Computed values

Task: estimate the LDA result for perovskite BaZrO3 with 2 Ga for Zr and 1 O vacancy in 8 formula units (lowest arrangement found, stress-free, space group Amm2, pseudocubic axes a ≤ b ≤ c) (remark: not checked against measurements).
Answer: a-axis lattice constant 4.081 angstrom, b-axis lattice constant 4.081 angstrom, cell parameter along the c axis 4.136 angstrom, cell volume divided by the number of formula units 68.88 Å³, mean interoctahedral B–X–B bond angle 169.2 deg and max. cell-angle deviation from 90° 0.1 deg

Task: estimate the rev-vdW-DF2 result for the band of the Mo-N stretch of NH bonded to Mo and N (one mode per cell) at the reacting site after the step O-MoCl4* + N2H4 → O-MoCl3(NHNH2)* + HCl (earlier: MoCl5 binds at O-H and loses Cl as HCl) on OH-terminated α-cristobalite SiO2(101) with 4.9 single Si-OH groups per nm² (cell covering 1.6 square nanometres) (remark: not checked against measurements; the product may have lower forms).
Answer: IR intensity per cell from the dynamic dipole normal to the surface 0.0 km/mol

Q: What does ωB97M-V//ωB97X-D3(BJ) give for the gas-phase dissociative ionization e⁻ + Se(tBu)2 → Se(tBu)⁺ + tBu + 2 e⁻ (remark: not checked against measurements)?
A: The 0 K thermochemical limit for the reaction is 10.74 eV.

Q: What does optB88-vdW//rev-vdW-DF2 give for the splitting of surface-bound CHCHCHCHCCHCH into surface-bound CHCHCCHCHCHC and one hydrogen adatom on the nickel/silicon-terminated (010) face of NiSi (b the shortest axis, c the longest) (remark: not checked against measurements; the surface itself rearranges)?
A: The reaction energy with each species adsorbed separately is -0.64 eV.

Task: estimate the PBEsol ΔSCF on r2SCAN+rVV10 geometries result for a surface Ge atom (bonded to O and 2 Ge, and to O of the adsorbate; 1.6 Å below the adsorbate-free surface's top heavy atom) beside reacted RuO4 (turned into HO4Ru (with H from the slab, on Ge)) on Ge(100)-(2×1) with every dimer capped by one OH and one H, the OH groups aligned on one side of the row (at a coverage of 0.78/nm²) (remark: its lab check passed, but had no case like this; a 3p hole stands in for the 3d one; other products may be lower).
Answer: Ge 3d5/2 core ionization energy (relative to the vacuum level of the surface with no adsorbate, calibrated using one experimental peak) 34.80 eV and Ge 3d5/2 core-level shift with respect to the substrate line 0.93 eV

Task: estimate the r²SCAN result for N on O's site next to a vacancy of O in bixbyite In2O3 (Ia-3) (net spin 1 μB at charge +2 and 0 μB at charge +1, in a metastable form at charge +2) (remark: one charge is never the lowest (negative U); from an extrapolated curve; such values missed their lab check).
Answer: lattice relaxation energy in charge state +2, starting from the relaxed structure of charge state +1 0.59 eV and Huang–Rhys factor in charge state +2, starting from the geometry of charge state +1 19

Q: What does r2SCAN-D4/SMD//B3LYP-D4 with no outer waters give for the aqueous conversion of [Mo(C6H6O7)(OH)2(H2O)] (distorted octahedral, triplet, ligand bound by 1 alcohol OH and 2 carboxyl O, protonated at carboxyl O and coordinated alcohol O) to [MoO(C6H6O7)(H2O)3] (octahedral, singlet, ligand bound by 1 alcohol O and 1 carboxyl O, protonated at carboxyl O ×2) (balanced by liquid water; ligand, in any protonation state: citrate) (remark: not checked against measurements)?
A: The standard Gibbs energy change at 25 °C is 34.5 kJ mol⁻¹.

Q: What does HSE give for Ga on the As sublattice near the interface of an In0.5Ga0.5As film pseudomorphic to InP(001) (in the In0.5Ga0.5As, 9.6 Å away from interface 2, site bonded to 2 gallium and 2 indium atoms) (remark: one site in one model; one charge is only metastable; this method missed its lab check)?
A: The vertical transition level relative to the valence band maximum of In0.5Ga0.5As, q = -1 → -2 is 0.99 eV, the reorganization energy in the final charge state, q = -1 → -2 is 0.23 eV, the vertical transition level relative to the valence band maximum of In0.5Ga0.5As, q = -2 → -1 is 0.55 eV, the reorganization energy in the final charge state, q = -2 → -1 is 0.22 eV and the ΔQ between the relaxed geometries of charge states -1 and -2 is 4.2 amu^½ Å.

Q: What does RPBE on r2SCAN geometries give for Ca diffusion by exchange with a vacancy in ruthenium monosilicide (No. 221) (occupying the Ru lattice site, associated with a missing Ru atom) (remark: not checked against measurements; may not be converged with the cell's size)?
A: The vacancy–solute binding energy, positive for attraction is 0.38 eV.

Q: What does r2SCAN on HSE06 geometries give for a F–Zr defect pair (F_O–Zr_Hf) in monoclinic hafnium(IV) oxide (No. 14) (charge 0, spin 1/2, on the O site with 3 Hf at a mean 2.08 Å, about C1 symmetry, nucleus: Zr with 6 O at 2.13 to 2.27 Å and 1 F at 2.22 Å, part of the defect and with the most spin) (remark: hardly checked against measurements for such a metal; the orbital term is left out, and may be large; the isotropic part lacks core polarization; in a test radical the isotropic part was over 25% off the all-electron value)?
A: The ⁹¹Zr dipolar hyperfine term T (A∥ = a_iso + 2T) is -13.8 MHz.

Q: What does LAK ΔSCF on r2SCAN geometries give for an In atom (neighbours O at 2.11, 2.14, 2.22, 2.25, 2.28 and 2.29 Å; nearest metal Ga at 3.14 Å; 2.23 Å from the defect) at an O vacancy (charge +2; the missing O was bonded to 2 In and 1 Ga; nearest metals In at 2.2 Å, In at 2.2 Å, Ga at 2.9 Å, In at 3.1 Å and Ga at 3.2 Å) in In-Ga-O in the amorphous phase (In:Ga at. ratio 2:1) (remark: not checked against measurements; a learned potential made the glass; without the cell's charged background, about 0.2 eV higher per unit of positive charge)?
A: The core-electron binding energy shift ΔCEBE of In 3d from the In mean in the defect-free film is 0.23 eV.

Task: estimate the r2SCAN ΔSCF on HSE06 geometries result for an O atom (bonded to 2 Si at 1.63 to 1.64 Å with an angle of 127°; 2.4 Å from the defect's centre; 2.3 Å into the amorphous SiO2 from the interface at the C face (000-1) of 4H-SiC) at an O vacancy (charge 0; 1.5 Å into the amorphous SiO2 from the interface at the C face (000-1) of 4H-SiC) in a stack of 4H-SiC substrate with its polar faces covered by nitrided SiO2 (remark: atoms' shifts narrowly missed their lab check; one small model of the interface).
Answer: change in the same atom's O 1s binding energy on introducing the defect -0.19 eV

Q: What does HSE give for B≡Si3 in place of •Si≡Si3 near the (001) Si/Al2O3 interface (0.9 Å into the silicon from its upper (001) interface with Al2O3 (interface 1)) (remark: one site in one model)?
A: The total spin magnetic moment (q = 0) is 0.00 Bohr magnetons, the minimum bond length at the B atom (B–Si bond), charge state 0 is 2.017 angstrom and the IAO charge of the B atom, charge state 0 is -0.47 e.

Task: estimate the RPBE on rescaled r2SCAN geometries result for a free-standing 2 nm diameter [110] nanowire of tungsten silicide (No. 139) (106-atom W36Si70 repeat unit) (remark: this method missed its lab check on elements' work functions).
Answer: workfunction ϕ 4.31 eV

Q: What does rev-vdW-DF2 give for CH3NHCH2CH2N(CH3)CH3* on Al-terminated NiAl(100)?
A: The change in zero-point energy upon adsorption is 0.1 eV, the q_Bader(ads) is -0.36 e, the work function change upon adsorption at one adsorbate per 1.0 nm² is -1.60 eV and the highest harmonic wavenumber of the adsorbate is 3087 cm-1.

Q: What does LDA on PBEsol geometries give for randomly placed interstitial C atoms in CoAl (Pm-3m) (6.1 per 100 lattice sites, begun with parallel moments) (remark: not fully relaxed)?
A: The average magnitude of the atomic magnetic moments is 0.07 Bohr magnetons and the maximum absolute atomic magnetic moment is 0.48 Bohr magnetons.

Task: estimate the HSE result for an Al–Si defect pair (Al_Si–Si_Hf) in zircon-type hafnium(IV) silicate (most stable geometry for each charge state) (remark: the supercell may bias an open shell's anisotropy; not checked against measurements).
Answer: ΔE_f (q = -2, E_F = E_VBM) at a hydrostatic volume change ΔV/V_0 = -1.5% 176 meV, ΔE_f (q = -2, E_F = E_VBM) at a hydrostatic volume change ΔV/V_0 = +1.5% -214 meV, strain-induced shift in formation energy under -2% in-plane biaxial strain on (001), q = -2, E_F = E_VBM 4 meV, strain-induced shift in formation energy under +2% in-plane biaxial strain on (001), q = -2, E_F = E_VBM -276 meV, change in defect formation energy at -1% strain under uniaxial stress along [100] for charge state -2, most favorable orientation, Fermi level at the VBM -18 meV and change in defect formation energy at +1% strain under uniaxial stress along [100] for charge state -2, most favorable orientation, Fermi level at the VBM -82 meV

Task: estimate the harmonic transition-state theory on RPBE//rev-vdW-DF2 result for ScI2* + H* → ScI* + HI* on ScSi(010) (axes c < a < b) with mixed Sc/Si termination (remark: close to its periodic image, so may depend on the cell's size; a lower minimum lies just before the saddle; no saddle, and the path may rise further).
Answer: 200 °C forward rate constant per site at unit coverages, log10(k/s⁻¹) -18.8, 300 °C forward rate constant per site at unit coverages, log10(k/s⁻¹) -13.0 and 400 °C forward rate constant per site at unit coverages, log10(k/s⁻¹) -9.0

Q: What does r2SCAN+rVV10 with HSE06 band edges give for Li on Al's site in In3AlAs4 (P-43m) (an ordered alloy, with the pure elements as reservoirs) (remark: not checked against measurements)?
A: The midgap formation energy is 1.50 eV and the favored charge state for the Fermi level at the gap center is -2 e.

Task: estimate the transition-state theory on r2SCAN+rVV10 result for the reaction B-O + HBr → B-Br + H-O of one molecule with one B-O bond in B- and P-doped silica glass with B:P:Si = 3:2:14 (simulated as Si28B6P4O75) (at one 1.38 Å bond chosen for a low-energy saddle point, where the B under attack has 3 O neighbours and the leaving O has 1 B and 1 Si, its other bond lying at 127° to this one) (remark: not checked against measurements; the glass is a bond-switching model; no tunnelling or back reaction).
Answer: pre-exponential factor including the ZPE term at 25 °C (log10 of the value in s⁻¹) 12.4, common logarithm of the rate constant in s⁻¹ at T = 400 °C, given a molecule neighboring the bond 3.4, log10 of the reaction rate per bond in s⁻¹ at 400 °C, in equilibrium with the gas at 1 bar -0.3, pre-exponential factor including the ZPE term at 400 °C (log10 of the value in s⁻¹) 12.5, common logarithm of the rate constant in s⁻¹ at T = 900 °C, given a molecule neighboring the bond 7.3 and log10 of the reaction rate per bond in s⁻¹ at 900 °C, in equilibrium with the gas at 1 bar 2.2

Task: estimate the r2SCAN+rVV10//rev-vdW-DF2 result for adsorbed TiCl4 on the aluminum-terminated (110) surface of Al3Ti already bearing 3.6 CH3CH(CH2)CH3 per square nanometer (1.4 nm² of surface per periodic cell) (remark: the same calculation in rev-vdW-DF2 missed its lab check on clean surfaces; it binds differently on the clean surface).
Answer: ΔE_ads relative to the clean surface (positive = weaker adsorption) 1.88 eV

Q: What does r²SCAN give for a Pt–Se defect pair (Pt_Si–Se_Si) in diamond cubic elemental silicon (net charge +2 e) (remark: such values missed their lab check; one k-point can split like atoms by about 0.3 eV; the frozen core may make Si's shifts 10 to 20% too large)?
A: The initial-state Si 2p core-level binding-energy shift relative to the perfect crystal, averaged over 3 atoms 3.0 Å from the defect center is 1.32 eV, the initial-state Si 2p core-level binding-energy shift relative to the perfect crystal, averaged over 3 atoms 3.1 Å from the defect center is 0.85 eV, the initial-state Si 2p core-level binding-energy shift relative to the perfect crystal, averaged over 7 atoms 4.0 Å from the defect center is 0.59 eV and the initial-state Si 2p core-level binding-energy shift relative to the perfect crystal, averaged over 3 atoms 4.8 Å from the defect center is 0.49 eV.

Task: estimate the RPBE//rev-vdW-DF2 result for the reaction Pt(CH3)2(CO)2* → Pt(CH3)2(CO)* + CO* on Si-terminated PtSi(011) (axes b < a < c) precovered with 17.7 Pt per nm² (1.58 nm² of surface per periodic cell).
Answer: apparent activation energy relative to the gas-phase reactant -0.69 eV

Task: estimate the PBEsol ΔSCF on HSE06 geometries result for an O atom (bonded to 1 H at 0.99 Å and 2 In at 2.26 to 2.30 Å; bonded to the added H; 4.5 Å into the bixbyite In2O3 from the interface) at Mg on In's site with added H (charge 0; 3.8 Å into the bixbyite In2O3 from the interface) in a stack of amorphous Al2O3 on bixbyite In2O3(001) (remark: atoms' shifts narrowly missed their lab check; one small model of the interface).
Answer: change in the same atom's O 1s binding energy on introducing the defect 1.36 eV, initial-state O 1s binding energy shift relative to the same atom in the defect-free structure 0.57 eV and core-hole screening contribution to the O 1s shift with respect to the same atom in the absence of the defect 0.79 eV